Simulation summary

## NbAu<sub>2</sub> (P6/mmm, hexagonal), Sc<sub>Nb</sub> defect, 1 in 9
r2SCAN meta-GGA results
lattice parameter a: 4.667 Å
c-axis length: 2.756 Å
mean dopant-site bond length (CN = 14): 3.011 Å
per-atom volume change ΔV/V<sub>0</sub>: 0.679 %

## AgCuInGaSe<sub>4</sub> (I-4, tetragonal)
r2SCAN meta-GGA results
lattice parameter a: 5.903 Å
c-axis length: 11.35 Å

## La<sub>2</sub>Ag<sub>3</sub>CuAl<sub>4</sub> (C222, orthorhombic), Ba<sub>La</sub> defect, 1 in 6
r2SCAN meta-GGA results
lattice parameter a: 6.310 Å
lattice constant b: 6.293 Å
c-axis length: 10.64 Å
mean dopant-site bond length (CN = 16): 3.493 Å
per-atom volume change ΔV/V<sub>0</sub>: 1.665 %

## GeS<sub>2</sub> (germanium disulfide) (Fdd2, orthorhombic), Mn<sub>Ge</sub> defect (site 1 of 2), 1 in 12
r2SCAN meta-GGA results
lattice parameter a: 11.78 Å
lattice constant b: 22.84 Å
c-axis length: 7.064 Å
mean dopant-site bond length (CN = 4): 2.194 Å
per-atom volume change ΔV/V<sub>0</sub>: -5.615 %

## Hf<sub>2</sub>N<sub>2</sub>O (C2/m, monoclinic), C<sub>N</sub> defect (next to 4 Hf and 1 N), 8.33% C
r2SCAN meta-GGA results
lattice parameter a: 13.75 Å
lattice constant b: 3.242 Å
c-axis length: 8.090 Å
mean dopant-site bond length (CN = 5): 2.211 Å
per-atom volume change ΔV/V<sub>0</sub>: 0.692 %

## In<sub>2</sub>PbBr<sub>6</sub> (R3, rhombohedral)
r2SCAN meta-GGA results
lattice parameter a: 7.548 Å
c-axis length: 18.68 Å

## AlCl3, Pb substituting for Al in a sheet, 1 in 8
r2SCAN meta-GGA results
lattice parameter a: 6.099 Å
separation of the outermost nuclei along the surface normal: 2.915 Å
mean dopant-site bond length (CN = 6): 2.683 Å
relative variation of the area per atom: 4.648 %

## Sc4SbTe3 (Cmmm)
r2SCAN meta-GGA results
lattice parameter a: 8.338 Å
lattice constant b: 11.78 Å
c-axis length: 4.162 Å